Simulation summary

Calculations on the (111) facet of vacancy-ordered double perovskite rubidium hexabromostannate (film 6.4 angstroms in thickness) with PBE yield a surface formation energy of 0.05 J/m2.

As measured, CdO (Fm-3m) has a mean surface energy of 0.5 J/m² (rough surface enthalpy from heat of dissolution of powder, heat of solution calorimetry). Calculations on the (110) facet of zinc blende cadmium oxide (film 5.5 angstroms in thickness) with optB88-vdW yield a surface formation energy of 0.95 J/m2.

Calculations on the (11-20) facet of rhombohedral AlBiO3 [#161] (film 10.7 angstroms in thickness) with PBE+D4 (remark: doubtful: it includes the strain energy of another functional's geometry) yield a surface formation energy of 1.64 J/m2.

Calculations on the (11-20) surface of BaCaF4 [R-3m] (6.2 Å film) with revPBE yield a surface formation energy of 0.41 J/m2.

Experiment gives Mo (Im-3m) a mean surface energy of 1.96 J/m² (solid-vapor, at the melting point). Calculations on the (110) facet of molybdenum (Mo) [#229] (film 8.8 angstroms in thickness) with PET-OMat-S (machine-learned potential) yield a surface formation energy of 2.77 J/m2.

With PBE, we obtain for the (0001) surface of Mo2As2O [R-3m] (12.6 Å film) (remark: doubtful: it includes the strain energy of another functional's geometry) a surface formation energy of 0.46 J/m2.

As measured, Cd (phase not stated) has a mean surface energy of 0.67 J/m² (573 K). Calculations on the (0001) facet of hcp cadmium (film 13.2 angstroms in thickness) with PBEsol yield a surface formation energy of 0.52 J/m2.

Calculations on the (10-10) facet of zirconium nitride (ZrN) [#194] (film 11.1 angstroms in thickness) with PBE yield a surface formation energy of 2.04 J/m2.

With PBE, we obtain for the (11-20) facet of ZnCdMg2O4 [#156] (film 6.7 angstroms in thickness) a surface formation energy of 0.93 J/m2.

With r2SCAN, we obtain for the (001) facet of platinum digermanide (PtGe2) [#58] (film 7.3 angstroms in thickness) a surface formation energy of 1.14 J/m2.

Calculations on the (110) facet of PbGe [#216] (film 6.8 angstroms in thickness) with PET-OMat-S (machine-learned potential) yield a surface formation energy of 0.44 J/m2.

Calculations on the (100) facet of Sn6CuAu5 [#12] (film 6.6 angstroms in thickness) with PBEsol yield a surface formation energy of 0.77 J/m2.

Calculations on the (11-20) facet of GeSiC [#156] (film 6.6 angstroms in thickness) with PBEsol yield a surface formation energy of 1.20 J/m2.

Calculations on the (100) facet of tetragonal hafnium oxide (film 7.2 angstroms in thickness) with LDA (remark: doubtful: it includes the strain energy of another functional's geometry) yield a surface formation energy of 1.63 J/m2.

With PBEsol, we obtain for the (100) surface of MgZn5O6 [C2] (9.7 Å film) a surface formation energy of 1.06 J/m2.

With PET-OMat-S+D3(BJ) (machine-learned potential), we obtain for the (11-20) facet of wurtzite magnesium selenide (film 10.6 angstroms in thickness) a surface formation energy of 0.61 J/m2.

Calculations on the (11-20) facet of VTaC [#156] (film 6.0 angstroms in thickness) with MACE-MPA-0 (machine-learned potential) yield a surface formation energy of 2.99 J/m2.

With PBE, we obtain for the (100) facet of PbZr2Si [#31] (film 6.0 angstroms in thickness) a surface formation energy of 1.34 J/m2.

With PBE, we obtain for the (110) facet of cubic aluminum nitride [#216] (film 9.3 angstroms in thickness) (remark: doubtful: it includes the strain energy of another functional's geometry) a surface formation energy of 2.31 J/m2.

Calculations on the (010) surface of YSc2N3 [C2/m] (9.9 Å film) with r2SCAN yield a surface formation energy of 2.33 J/m2.

Calculations on the (110) facet of CsCl-type cesium iodide (film 9.9 angstroms in thickness) with PBE yield a surface formation energy of 0.11 J/m2.

Calculations on the (110) facet of hafnium silicate (HfSiO4) [#216] (film 5.8 angstroms in thickness) with MACE-MPA-0 (machine-learned potential) yield a surface formation energy of 1.39 J/m2.

With MACE-MPA-0 (machine-learned potential), we obtain for the (0001) facet of Sn2Li5 [#166] (film 6.6 angstroms in thickness) a surface formation energy of 0.64 J/m2.

Calculations on the (001) facet of B20 RuGe (film 4.8 angstroms in thickness) with PET-MAD-S 1.6+D3(BJ) (machine-learned potential) yield a surface formation energy of 1.91 J/m2.